Calculated properties

compound; space group; case; functional; remark; result
monoclinic HfO2; #14; Ti_Hf defect, μ_tot(q = +1) = 1 μB, μ_tot(q = 0) = 0 μB; HISS; -; "mass-weighted displacement ΔQ between charge states +1 and 0 3.15 amu^½ Å; maximum displacement of any atom between the q = +1 and q = 0 geometries 0.24 Å"
perovskite BaTiO3 with 2 Ca for Ba in 8 formula units; -; one quasi-random cell, stress-free, space group P4mm, pseudocubic axes a ≤ b ≤ c; DFT-PBEsol; "the same calculation in r2SCAN+rVV10 missed its lab check; the perovskite cell's tilts and polarity may come from its cation order; the cell is polar, so this may be a frozen ferroelectric's response"; "ω_soft (E ∥ a) 72 cm^-1; soft-mode frequency along the b axis 72 cm^-1; soft TO mode frequency for E ∥ c 164 cm^-1; fractional soft-mode contribution to ε_ion along a 0.98; soft-mode fraction of the ionic dielectric constant along b 0.98; relative contribution of the soft mode to the lattice dielectric constant along c 0.42"
Fe-for-In substitution with H introduced near the bixbyite In2O3(001)/amorphous Al2O3 heterointerface; -; distance to interface 1: 3.7 Å, bixbyite In2O3 side; DFT (r2SCAN); "one site in one model; one charge is only metastable; the same calculation in HSE06 missed its lab check"; position of the +1/0 defect level above the bixbyite In2O3 valence band maximum 2.26 eV
IrAl; #221; O_i defect, O at its preferred site, with 2 Al and 2 Ir in its coordination shell; DFT (r2SCAN); the real crystal is probably full of vacancies, unlike this ideal one; "minimum O-Al distance 1.80 Å; minimum O-Ir distance 2.02 Å; distance between the O atom and the closest Ir site of the perfect lattice 1.64 Å"
regular Ge-Ge bond near the GeO2/Ge(001) interface; -; 1.1 Å into the Ge from interface 1, total charge 0, reaction: among the atoms of Ge-Ge + NH3, a step that breaks Ge-Ge, Ge-Ge, Ge-N and N-H and forms Ge-H, Ge-N and Ge-H; r2SCAN + harmonic transition-state theory; "one path at one site in one model; a more direct path may be much lower; only H's modes are counted; no tunnelling; not checked against measurements"; "k_f,H/k_f,D at 125 °C 6.0; k_f,H/k_f,D at 400 °C 2.9; deuterium kinetic isotope effect (k_H/k_D) for the backward reaction at 125 °C 1.7; deuterium kinetic isotope effect (k_H/k_D) for the backward reaction at 400 °C 1.5"
SiHF2* → SiF2* + H* on Rh(211); -; -; RPBE//rev-vdW-DF2; not checked against measurements; energy of reaction with all species adsorbed separately -1.05 eV
polar orthorhombic ZrO2 (space group Pca2_1) with 3.12% of the cations replaced by Lu and 3.12% by Nb; -; stress-free, one Zr30LuNbO64 SQS, homogeneous ferroelectric reversal along the tetragonal-mediated path; DFT-PBEsol; not checked against measurements; "ΔE_sw (switching barrier) 39.1 meV per formula unit; ΔE between final and initial polarization states, E_final − E_initial, with dopants kept on their original sites -1.1 meV per formula unit; spontaneous polarisation along c, taken as half the switched charge 54.3 μC/cm2"
Al; #225; cleavage along a (111) plane decorated with O interstitials, O areal density 3.63 nm⁻², i.e. 1 per 4 in-plane primitive cells, uncharged cell, interlayer spacing 2.30 Å at the cut; RPBE on rescaled r2SCAN geometries; not checked against measurements; "change in work of separation per O solute atom vs. the undoped crystal, without surface relaxation -0.94 eV; maximum traction under rigid separation (estimated at the r2SCAN peak-traction opening) 8.33 GPa; relative change in peak traction compared with the pure crystal, estimated at the r2SCAN peak opening -22.9 %"
gaseous AlMe2(NCO); -; name: (isocyanato)dimethylaluminium; B2GP-PLYP-D3(BJ)//ωB97X-D3(BJ); not checked against measurements; "vertical ionization potential 9.99 eV; adiabatic IP 9.40 eV; EA (adiabatic) 0.37 eV; vertical detachment energy (VDE) of the anion 1.31 eV"
amorphous form of InGaZnO4; -; "In atom (bonded to 5 O; 2.07 Å from the defect) at an O vacancy (charge +2; the missing O was bonded to 1 In and 2 Ga; nearest metals In at 2.1 Å, Ga at 2.6 Å, Ga at 2.7 Å, Ga at 2.8 Å and Zn at 3.0 Å)"; DFT (r2SCAN); "not checked against measurements; a learned potential made the glass; includes a lasting rearrangement of the glass; without the cell's charged background, about 0.2 eV higher per unit of positive charge; with the core hole its sign may differ"; "initial-state chemical shift of the In 1s binding energy from its mean in the defect-free film 0.39 eV; In 1s BE shift (initial state only, same atom, defective minus pristine) 0.45 eV"
Er-substituted wurtzite GaN (33.3% cation-site substitution); -; fully relaxed, single Ga32Er16N48 SQS; r2SCAN+rVV10; -; "crystal density 7.369 g cm⁻³; ω_eff,⊥ of the polar phonons (⊥ c) 495 cm^-1; effective polar phonon frequency along c 417 cm^-1"
Si(100)-(2×1), with one H on each dimer atom; -; "band of the rock of CH3 bonded to Si (mixed with the antisymmetric Si-C stretch of CH3 bonded to Si; the 2nd highest in wavenumber of 3 such; 2 modes per cell) at the reacting site after the step Si-H* + SiMe3Cl → Si-SiMe3* + HCl, 1.2 nm² cell"; r2SCAN+rVV10; the product may have lower forms; "lower end of the band's harmonic frequency range 741 cm^-1; harmonic wavenumber of the highest mode in the band 745 cm^-1"
amorphous SiO2 with 4.1 OH per 100 Å² of surface; -; "reaction O-[C3H9Si]* + WCl5 → O-WCl4* + [C3H9Si]Cl at a full inhibitor layer of (dimethylamino)trimethylsilane (bound by SiMe3(NMe2) + H* → SiC3H9* + C2H7N; 2.8 per nm²), less one molecule per cell,, in-plane cell area 1.45 nm², pressure of the gas 10 Pa"; transition-state theory on HSE06-D3(BJ)//r2SCAN+rVV10; "not checked against measurements; an unconfirmed saddle; one patch of a glass that a learned potential made; the slab has a lower form; with estimated vibrations"; log k (base 10, k in s⁻¹) for the surface reaction from the adsorbed state at 400 °C -0.7
amorphous In-Ga-Zn oxide (In:Ga:Zn = 3:1:2); -; "In atom (neighbours O at 2.04, 2.05, 2.14 and 2.18 Å; nearest metal Ga at 3.06 Å; 3.31 Å from the defect) at an O vacancy (charge +2; the missing O was bonded to 2 In and 1 Ga; nearest metals Ga at 2.4 Å, In at 2.6 Å, Ga at 3.2 Å, In at 3.3 Å and Zn at 3.4 Å)"; DFT (r2SCAN); "such values missed their lab check, which had only other elements; a learned potential made the glass"; "¹¹⁵In nuclear quadrupole coupling constant (C_Q) 348 MHz; electric-field-gradient (EFG) asymmetry η 0.70"
NiAl; #221; surface step running in the [011] direction on the (100) facet with aluminum termination, unreconstructed, one layer high, from the vicinal (2 -1 1) surface with terraces 4.0 Å wide, third lowest-energy edge termination in PBEsol at midway chemical potentials, whose least coordinated atom is Al with 4 neighbours, with 1 more Al atom per period than the crystal and its terraces would have; r2SCAN+rVV10 on rescaled PBEsol geometries; this method missed its lab check; "E_step per period (μ halfway between the pure-element limits) 1444 meV; step energy per unit length at chemical potentials midway between the pure-element limits 357.4 meV/Å; formation energy per step period at the chemical potential of elemental nickel 2133 meV; formation energy per step period at the chemical potential of elemental aluminum 755 meV"
CH adsorption on Ru/Si-terminated CsCl-type RuSi(110); -; -; RPBE//rev-vdW-DF2; the same calculation in rev-vdW-DF2 missed its lab check; formation energy relative to CH4(g) and H2(g) 2.04 eV
cyclo[C(C)CCHC(CC)CHCH] adsorbed on Ru(0001) precovered with 9.8 O per nm²; -; periodic surface cell of 1.02 square nanometres; rev-vdW-DF2; the layer rearranges into a higher form than its reference, and a lower one may exist; "Bader charge on the adsorbate (net) -0.97 e; adsorption-induced work function change -1.14 eV; highest harmonic vibrational frequency of the adsorbate 3106 cm^-1"
a-InGaZnO (In:Ga:Zn = 1:3:2); -; "Ga atom (with a share of the trapped electrons; neighbours O at 1.90, 1.92 and 1.95 Å; nearest metal Ga at 2.40 Å; 1.79 Å from the defect) at an O vacancy holding one H (charge -1; as H on metal; the missing O was bonded to 3 Ga; nearest metals Ga at 1.6 Å, Ga at 1.8 Å, Ga at 2.1 Å, Ga at 3.4 Å and Ga at 3.6 Å)"; HSE06 on r2SCAN geometries; "such values missed their lab check; a learned potential made the glass; metals trap two of the electrons, and in HSE06 such forms are almost never as stable as charge +1"; "C_Q(⁷¹Ga) -24.7 MHz; electric-field-gradient (EFG) asymmetry η 0.68"
Ca-doped SrTiO3 perovskite (4 Ca replacing Sr per 8 f.u.); -; one quasi-random cell, (001) film clamped to the lattice of SrMoO3, space group Pm; r2SCAN+rVV10; "not checked against measurements; for one orientation of the dopants"; "mean bond distance around Sr 2.694 Å; smallest nearest-neighbor distance around Sr 2.471 Å; effective coordination number (ECoN) of Sr 10.2; maximum displacement of strontium atoms from their ideal sites 0.21 Å; mean bond distance around Ca 2.506 Å; smallest nearest-neighbor distance around Ca 2.347 Å"
(101)-oriented TiSi surface; #62; outer planes as cut: TiSi/Ti/Ti/TiSi at depths of 0.0/1.0/1.4/2.4 Å, axes: 6.5 × 3.6 × 5.0 Å; rev-vdW-DF2; not checked against measurements; "surface energy σ (at mid-range chemical potentials) 2.99 J m⁻²; surface energy σ (Si-poor limit) 2.87 J m⁻²; surface energy σ (Si-rich limit) 3.11 J m⁻²"
bare α-Al2O3(0001); -; ordered monolayer of the thiol C8H18S (R-SH → RS* + H*, R = octyl, H* on a surface anion), 5.11 molecules per nm², 1 per cell; rev-vdW-DF2; "this kind of calculation missed its lab check; such tilts were far too large"; tilt angle of the tails relative to the surface normal 30 degrees
Ir(CF3C(O)CC(CF3)O)(CO)2/Ir(211) adsorption system; -; -; rev-vdW-DF2; some starts fell apart, so it may be short-lived; "shortest Ir(adsorbate)–Ir(surface) bond length 2.73 Å; smallest bond length between C of the adsorbate and Ir of the surface 2.04 Å; smallest bond length between O of the adsorbate and Ir of the surface 2.06 Å; maximum Ir-C bond length within the adsorbate 2.12 Å; maximum C-O bond length within the adsorbate 1.33 Å; maximum C–C bond distance in the adsorbate 1.54 Å"
gas-phase oxidative addition of SiH2Cl2 to CuCl to form CuH(SiHCl2)Cl; -; -; ωB97M-V//ωB97X-D3(BJ); "this method missed its lab check on activation energies; part of the path wasn't followed, so the barrier may be higher"; transition-state enthalpy at 298 K (relative to the separated reactants, triplet path) 266.5 kJ/mol
rock salt Al0.75Sc0.25N with Lu on 4.17% of the cation sites; -; stress-free, one quasi-random Al34Sc12Lu2N48 cell; DFT (r2SCAN); not checked against measurements; a-axis lattice parameter 4.212 Å